Formula  Space group  System  Theory  Electronic density of states near the Fermi level (within about 0.2 eV) [states/eV per atom]
(100) Mo3Ta4 surface  C2/m  10.1 Å film  WC  0.849